DFT results

At the r2SCAN+rVV10 level, ScAl3N4 (space group Pm-3m) shows a formation energy referenced to the Fm-3m phases of ScN and AlN of 192.7 meV atom⁻¹.